Calculated properties

formula, space group, case, theory, result
YGe3, "Cmcm, no. 63", "r2SCAN structure, axes c < a < b", LAK, ballistic conductance per unit area across the (111) plane 0.518 ×10¹⁵ S/m²
tetragonal Nb5Ge3, -, r2SCAN structure, HSE, ballistic conductance per unit area across the (001) plane 0.245 ×10¹⁵ S/m²; ballistic conductance per unit area across the (100) plane 0.309 ×10¹⁵ S/m²; ballistic conductance per unit area across the (110) plane 0.321 ×10¹⁵ S/m²; ballistic conductance per unit area across the (101) plane 0.274 ×10¹⁵ S/m²; ballistic conductance per unit area across the (111) plane 0.287 ×10¹⁵ S/m²
CaIrIn4, "Pmma, no. 51", "r2SCAN structure, axes b < c < a", r²SCAN, ballistic conductance per unit area across the (001) plane 0.205 ×10¹⁵ S/m²; ballistic conductance per unit area across the (100) plane 0.206 ×10¹⁵ S/m²; ballistic conductance per unit area across the (010) plane 0.308 ×10¹⁵ S/m²; ballistic conductance per unit area across the (110) plane 0.294 ×10¹⁵ S/m²; ballistic conductance per unit area across the (101) plane 0.214 ×10¹⁵ S/m²; ballistic conductance per unit area across the (011) plane 0.294 ×10¹⁵ S/m²
cherepanovite (rhodium monoarsenide), -, "r2SCAN structure, axes b < a < c", LAK, ballistic conductance per unit area across the (001) plane 0.430 ×10¹⁵ S/m²; ballistic conductance per unit area across the (100) plane 0.280 ×10¹⁵ S/m²; ballistic conductance per unit area across the (010) plane 0.361 ×10¹⁵ S/m²; ballistic conductance per unit area across the (110) plane 0.348 ×10¹⁵ S/m²; ballistic conductance per unit area across the (101) plane 0.365 ×10¹⁵ S/m²; ballistic conductance per unit area across the (011) plane 0.392 ×10¹⁵ S/m²